When Zn replacing Cu at the Σ5 [001](210) symmetrical tilt boundary of fcc Cu (coverage of 1 Zn per 0.14 nm² of grain boundary, loaded in tension perpendicular to the boundary at 0 K without Poisson contraction, 30-site bicrystal supercell with a smallest lateral dimension of 3.6 Å and boundaries separated by 12 Å, strain referenced to the pristine bicrystal's length) is calculated with DFT (r2SCAN) (remark: not fully relaxed), the max. cavity radius r$_{max}$ (to nearest nucleus, ε = 21%) is 2.5 Å and the largest in-plane relative displacement of adjacent atoms at 21% strain is 0.8 Å.